Simulation summary

| Formula | Space group | Method | Result |
|---|---|---|---|
| Rb2PbGeBr6 | Pc | r²SCAN | ρ 4.23 g/cc; E_coh per atom 2.93 eV/atom |
| CaY2Te4 | P2/m | r2SCAN+rVV10 | maximum eigenvalue of the hole effective-mass tensor 0.93 m_e; splitting between the top two valence bands at the VBM 0.01 eV; minimum energy separation to the next conduction band for states near the CBM 1.21 eV; minimum VB1–VB2 splitting over states near the VBM 0.00 eV |